Calculated properties

ωB97X-D3(BJ) gives the gas-phase protolysis TiCpCl3 + HBr → TiCpBrCl2 + HCl an activation entropy at 298 K and 1 bar relative to the separated reactants on the singlet surface of -167.1 J/(mol K) and a ZPE contribution to ΔH‡ relative to the separated reactants on the singlet surface of -1.5 kJ/mol.
ωB97X-D3(BJ) predicts that the gas-phase protolysis Hf(N(CH3)2)3Cp + N2H4 → Hf(N(CH3)2)3(NH2NH) + CpH has an activation entropy at 298 K and 1 bar relative to the separated reactants on the singlet surface of -178.2 J/(mol K) and a ZPE contribution to ΔH‡ relative to the separated reactants on the singlet surface of -11.7 kJ/mol.
ωB97X-D3(BJ) gives the protonolysis reaction BBr3(g) + CH3SH(g) → BBr2SCH3(g) + HBr(g) an activation entropy at 298 K and 1 bar relative to the separated reactants on the singlet surface of -160.8 J/(mol K) and a ZPE contribution to ΔH‡ relative to the separated reactants on the singlet surface of -4.6 kJ/mol.
ωB97X-D3(BJ) predicts that the protonolysis reaction SiCl(CH3)2(OH)(g) + H2O(g) → SiCl(CH3)(OH)2(g) + CH4(g) has an activation entropy at 298 K and 1 bar relative to the separated reactants on the singlet surface of -170.5 J/(mol K) and a ZPE contribution to ΔH‡ relative to the separated reactants on the singlet surface of 2.4 kJ/mol.
ωB97X-D3(BJ) gives the gas-phase abstraction Cu(P(CH3)3)Cp + H → Cu(P(CH2)(CH3)2)Cp + H2 an activation entropy at 298 K and 1 bar relative to the separated reactants on the doublet surface of -90.1 J/(mol K) and a ΔZPE‡ (doublet, relative to separated reactants) of -6.1 kJ/mol.
ωB97X-D3(BJ) predicts that the gas-phase oxidative addition Rh(EtCp) + HF → RhH(EtCp)F has a ΔS‡(298 K, 1 bar) from separated reactants on the triplet surface of -128.2 J/(mol K) and a ΔZPE‡ relative to separated reactants (triplet path) of -5.0 kJ/mol.
ωB97X-D3(BJ) predicts that the exchange reaction GeH(CH2CH3)3(g) + Zn(C2H5)2(g) → Ge(CH2CH3)4(g) + ZnH(C2H5)(g) has an activation entropy at 298 K and 1 bar relative to the separated reactants on the singlet surface of -201.9 J/(mol K) and a ZPE contribution to ΔH‡ relative to the separated reactants on the singlet surface of 1.1 kJ/mol.
ωB97X-D3(BJ) predicts that gas-phase silyl group transfer between VCl4 and SiHCl3 producing V(SiCl3)Cl3 and HCl (remark: spin-contaminated) has an activation entropy at 298 K and 1 bar relative to the separated reactants on the doublet surface of -151.2 J/(mol K) and a ΔZPE‡ (doublet, relative to separated reactants) of -8.7 kJ/mol.
ωB97X-D3(BJ) gives the gas-phase abstraction Al(CH3CH(CH3)O)(CH3)2 + Cl → Al(CH3CH(CH3)O)(CH2)(CH3) + HCl an activation entropy at 298 K and 1 bar relative to the separated reactants on the doublet surface of -135.0 J/(mol K) and a ΔZPE‡ (doublet, relative to separated reactants) of -13.6 kJ/mol.
ωB97X-D3(BJ) gives the gas-phase oxidative addition MoCl4 + H2S → MoH(SH)Cl4 a ΔS‡(298 K, 1 bar) from separated reactants on the triplet surface of -145.0 J/(mol K) and a ΔZPE‡ relative to separated reactants (triplet path) of 3.7 kJ/mol.
ωB97X-D3(BJ) gives the gas-phase reaction Ru(dmpd)2 + Si(NH2)4 → Ru(dmpd)(NH2) + Si(NH2)3(CH(C(CH2)(CH3))2) (second reactant: a molecular model of an amino group; surface modeled: silicon nitride; dmpd: 2,4-dimethylpentadienyl) (remark: another of the model's groups binds in the highest saddle, which may lie too low) an activation entropy at 298 K and 1 bar relative to the separated reactants on the singlet surface of -188.3 J/(mol K) and a ZPE contribution to ΔH‡ relative to the separated reactants on the singlet surface of 6.7 kJ/mol.
ωB97X-D3(BJ) gives the gas-phase reaction (MeCp)Rh(1,3-chd) + HCOOH → Rh(HCOO)(1,3-chd) + MeCpH (MeCpH: 1-methylcyclopentadiene, chd: 1,3-cyclohexadiene) an activation entropy at 298 K and 1 bar relative to the separated reactants on the singlet surface of -170.0 J/(mol K) and a ZPE contribution to ΔH‡ relative to the separated reactants on the singlet surface of -12.3 kJ/mol.
ωB97X-D3(BJ) predicts that the gas-phase ligand exchange Cu(dmap)2 + SiH(CH3)3 → CuH(dmap) + Si(CH3)3(OCH(CH2N(CH3)2)(CH3)) (dmap: 1-dimethylamino-2-propoxide) has an activation entropy at 298 K and 1 bar relative to the separated reactants on the doublet surface of -196.3 J/(mol K) and a ΔZPE‡ (doublet, relative to separated reactants) of 4.1 kJ/mol.
ωB97X-D3(BJ) gives the exchange reaction TaH3Cl2(g) + SiH4(g) → TaH4Cl(g) + SiH3Cl(g) an activation entropy at 298 K and 1 bar relative to the separated reactants on the singlet surface of -160.5 J/(mol K) and a ZPE contribution to ΔH‡ relative to the separated reactants on the singlet surface of 14.5 kJ/mol.
ωB97X-D3(BJ) predicts that the protonolysis reaction SiBr3OH(g) + H2O(g) → SiBr2(OH)2(g) + HBr(g) has an activation entropy at 298 K and 1 bar relative to the separated reactants on the singlet surface of -166.0 J/(mol K) and a ZPE contribution to ΔH‡ relative to the separated reactants on the singlet surface of 8.5 kJ/mol.
ωB97X-D3(BJ) predicts that the gas-phase oxygen transfer Rh(hfac)(CO) + N2O → RhO(hfac)(CO) + N2 (hfac: hexafluoroacetylacetonate) has an activation entropy at 298 K and 1 bar relative to the separated reactants on the singlet surface of -139.6 J/(mol K) and a ZPE contribution to ΔH‡ relative to the separated reactants on the singlet surface of -5.8 kJ/mol.
ωB97X-D3(BJ) gives gas-phase silyl group transfer between PtCl2(CO)2 and Si2Cl6 producing Pt(SiCl3)Cl(CO)2 and SiCl4 an activation entropy at 298 K and 1 bar relative to the separated reactants on the singlet surface of -200.4 J/(mol K) and a ZPE contribution to ΔH‡ relative to the separated reactants on the singlet surface of 1.1 kJ/mol.
ωB97X-D3(BJ) predicts that the protonolysis reaction Sn(CH3)2I2(g) + HI(g) → Sn(CH3)I3(g) + CH4(g) has an activation entropy at 298 K and 1 bar relative to the separated reactants on the singlet surface of -150.2 J/(mol K) and a ZPE contribution to ΔH‡ relative to the separated reactants on the singlet surface of 0.9 kJ/mol.
ωB97X-D3(BJ) gives the protonolysis reaction WH(CH3)5(g) + H2(g) → WH2(CH3)4(g) + CH4(g) an activation entropy at 298 K and 1 bar relative to the separated reactants on the singlet surface of -135.0 J/(mol K) and a ZPE contribution to ΔH‡ relative to the separated reactants on the singlet surface of 21.4 kJ/mol.
ωB97X-D3(BJ) gives the gas-phase ligand exchange Al(CH3)2Cl + SiCl(CH3)3 → Al(CH3)Cl2 + Si(CH3)4 an activation entropy at 298 K and 1 bar relative to the separated reactants on the singlet surface of -191.9 J/(mol K) and a ZPE contribution to ΔH‡ relative to the separated reactants on the singlet surface of 7.7 kJ/mol.
ωB97X-D3(BJ) gives the gas-phase protolysis Si(NH2)3(OCH3) + NH3 → Si(NH2)4 + CH3OH an activation entropy at 298 K and 1 bar relative to the separated reactants on the singlet surface of -172.5 J/(mol K) and a ZPE contribution to ΔH‡ relative to the separated reactants on the singlet surface of 3.1 kJ/mol.
ωB97X-D3(BJ) predicts that the gas-phase ligand exchange Pt(acac)2 + AlI3 → Pt(acac)I + Al(acac)I2 (acac: acetylacetonate) has an activation entropy at 298 K and 1 bar relative to the separated reactants on the singlet surface of -195.4 J/(mol K) and a ZPE contribution to ΔH‡ relative to the separated reactants on the singlet surface of 1.1 kJ/mol.
ωB97X-D3(BJ) gives the gas-phase protolysis WHCp2(OH) + H2O → WCp2(OH)2 + H2 an activation entropy at 298 K and 1 bar relative to the separated reactants on the singlet surface of -134.0 J/(mol K) and a ZPE contribution to ΔH‡ relative to the separated reactants on the singlet surface of -5.8 kJ/mol.
ωB97X-D3(BJ) predicts that the gas-phase protolysis Nb(N(CH3)2)5 + CH3OH → Nb(N(CH3)2)4(CH3O) + HN(CH3)2 has an activation entropy at 298 K and 1 bar relative to the separated reactants on the singlet surface of -194.4 J/(mol K) and a ZPE contribution to ΔH‡ relative to the separated reactants on the singlet surface of 2.4 kJ/mol.